When YCuTe2 in P-3m1 is calculated with WC (remark: without LO-TO splitting), the highest optical phonon frequency at Γ is 188 cm^-1.
We ran DFT-HSE06 on ZnNi2In in P4/mmm (remark: without LO-TO splitting) and found that its highest optical phonon frequency at Γ is 233 cm^-1.
When Cd$_{2}$OTe in I$\bar{4}$2d, #122 ((001) plane strained biaxially by +3%) is calculated with DFT-r2SCAN (remark: without LO-TO splitting), the highest optical phonon frequency at Γ is 399 cm^-1.
We ran rVV10 on NbMnTe$_{4}$ (niobium manganese telluride) in P2/m, #10 (fixed IrMnTe$_{4}$ cell) (remark: without LO-TO splitting) and found that its highest optical phonon frequency at Γ is 212 cm^-1.
When SrCaMgTeO$_{6}$ in Cm, #8 is calculated with DFT-r2SCAN (remark: without LO-TO splitting), the highest optical phonon frequency at Γ is 765 cm^-1.
We ran MACE-MPA-0+D3(BJ) (machine-learned potential) on Sr$_{2}$AuBiO$_{6}$ (strontium gold bismuth oxide) in C2/m, #12 (remark: without LO-TO splitting) and found that its highest optical phonon frequency at Γ is 642 cm^-1.
We ran DFT-PBEsol on Al5PAs4 in R3m (remark: without LO-TO splitting) and found that its highest optical phonon frequency at Γ is 434 cm^-1.
We ran DFT-r2SCAN on In4PSb3 in R3m (remark: without LO-TO splitting) and found that its highest optical phonon frequency at Γ is 297 cm^-1.
We ran DFT-PBEsol on Hg$_{6}$ZnS$_{2}$Se$_{5}$ in R3m, #160 (shear strain of +3.38% between the [0001] and [1$\bar{1}$00] directions) (remark: without LO-TO splitting) and found that its highest optical phonon frequency at Γ is 259 cm^-1.
When RbNa$_{2}$BiBr$_{6}$ (rubidium sodium bismuth bromide) in R3, #146 is calculated with PET-MAD-S 1.6 (machine-learned potential) (remark: without LO-TO splitting), the highest optical phonon frequency at Γ is 169 cm^-1.
We ran DFT-r2SCAN on the Ba-Cd-Sn compound BaCdSn in P6$_{3}$/mmc, #194 (remark: without LO-TO splitting) and found that its highest optical phonon frequency at Γ is 152 cm^-1.
When Ti$_{2}$N$_{2}$S in P$\bar{3}$m1, #164 is calculated with PET-OMAD-S (machine-learned potential) (remark: without LO-TO splitting), the highest optical phonon frequency at Γ is 601 cm^-1.
We ran DFT-PBEsol on HgZnSeTe in P3m1, #156 (remark: without LO-TO splitting) and found that its highest optical phonon frequency at Γ is 219 cm^-1.
When HfZrTiS6 in P3m1, trigonal (uniaxially strained by +0.75% along [11-20]) is calculated with r²SCAN+D3(BJ) (remark: doubtful; without LO-TO splitting), the highest optical phonon frequency at Γ is 367 cm^-1.
When AgTaCl$_{6}$ (silver tantalum chloride) in R$\bar{3}$, #148 (at 1 gigapascals) is calculated with DFT-PBEsol (remark: without LO-TO splitting), the highest optical phonon frequency at Γ is 378 cm^-1.
We ran DFT-r2SCAN on MoRh in P-6m2 (remark: without LO-TO splitting) and found that its highest optical phonon frequency at Γ is 200 cm^-1.
When Zr2TiPt3GeSi2 in Imm2 (+2.25% shear strain between [010] and [001]) is calculated with DFT-r2SCAN (remark: without LO-TO splitting), the highest optical phonon frequency at Γ is 341 cm^-1.
When Ag$_{2}$AlAsS$_{4}$ in P1, #1 ((001) plane strained biaxially by +0.8%) is calculated with PET-MAD-S 1.6 (machine-learned potential) (remark: without LO-TO splitting), the highest optical phonon frequency at Γ is 493 cm^-1.
We ran PET-OMat-S (machine-learned potential) on NaErSe$_{2}$ (sodium erbium selenide) in R$\bar{3}$m, #166 (remark: without LO-TO splitting) and found that its highest optical phonon frequency at Γ is 182 cm^-1.
We ran HISS on Ta$_{2}$WB$_{6}$ (tantalum tungsten boride) in R$\bar{3}$m, #166 (remark: without LO-TO splitting) and found that its highest optical phonon frequency at Γ is 916 cm^-1.
We ran r²SCAN+D3(BJ) on SiSTe in R$\bar{3}$m, #166 ((0001) plane strained biaxially by +0.75%) (remark: without LO-TO splitting) and found that its highest optical phonon frequency at Γ is 431 cm^-1.
When Na$_{2}$TiTeO$_{6}$ in Fm$\bar{3}$m, #225 is calculated with MACE-MPA-0 (machine-learned potential) (remark: without LO-TO splitting), the highest optical phonon frequency at Γ is 812 cm^-1.
We ran DFT-r2SCAN on Li$_{2}$GaAlSe$_{4}$ (lithium gallium aluminum selenide) in I$\bar{4}$2m, #121 (remark: without LO-TO splitting) and found that its highest optical phonon frequency at Γ is 401 cm^-1.
When 2H-ScCuO2 in P63/mmc (-1% uniaxial strain along [1-100]) is calculated with DFT-PBEsol (remark: without LO-TO splitting), the highest optical phonon frequency at Γ is 741 cm^-1.
When K$_{2}$PdS$_{2}$ (potassium palladium sulfide) in Cmc2$_{1}$, #36 is calculated with DFT-PBEsol (remark: without LO-TO splitting), the highest optical phonon frequency at Γ is 327 cm^-1.
We ran SevenNet-0 (machine-learned potential) on ordered Cs$_{0.5}$K$_{0.5}$S in Imm2, #44 (remark: without LO-TO splitting) and found that its highest optical phonon frequency at Γ is 487 cm^-1.
When tetragonal YOF (shear strain of +4.5% between the [110] and [001] directions) is calculated with DFT-r2SCAN (remark: without LO-TO splitting), the highest optical phonon frequency at Γ is 548 cm^-1.
We ran MACE-MPA-0 (machine-learned potential) on P$_{2}$O$_{2}$S in P$\bar{3}$m1, #164 (remark: doubtful: it relaxed to a cell whose proportions differ from the given one's by over 8%; without LO-TO splitting) and found that its highest optical phonon frequency at Γ is 953 cm^-1.
We ran EAM (force field) on the Au-Cu compound Au$_{5}$Cu$_{3}$ in P4/mmm, #123 (remark: without LO-TO splitting) and found that its highest optical phonon frequency at Γ is 189 cm^-1.
When ordered Sr$_{0.75}$Ca$_{1.25}$As in C2, #5 (shear strain of +2.25% between the [010] and [001] directions) is calculated with DFT-r2SCAN (remark: without LO-TO splitting), the highest optical phonon frequency at Γ is 226 cm^-1.
We ran DFT-PBEsol on Sn$_{5}$Si$_{2}$C in Cmm2, #35 (remark: without LO-TO splitting) and found that its highest optical phonon frequency at Γ is 738 cm^-1.
When the Ta-V-W-Ru compound TaVWRu in P4mm, #99 (-4.5% [110] uniaxial strain) is calculated with PET-MAD-S 1.6 (machine-learned potential) (remark: without LO-TO splitting), the highest optical phonon frequency at Γ is 288 cm^-1.